First-principles data

r2SCAN predicts that Ni$_{2}$Zn$_{3}$ [I4/mmm] has a shear modulus of 56 GPa and an elastic modulus of 148 GPa.

r2SCAN predicts that Mn$_{2}$SiN$_{3}$ [Cmc2$_{1}$] has a shear modulus of 64 GPa and an elastic modulus of 169 GPa.

r2SCAN+rVV10 gives V$_{2}$SiS$_{4}$ [Pnma] a shear modulus of 43 GPa and an elastic modulus of 109 GPa.

r2SCAN+rVV10 predicts that BaLu$_{2}$Hf$_{4}$S$_{12}$ [Cmcm] has a shear modulus of 25 GPa and an elastic modulus of 62 GPa.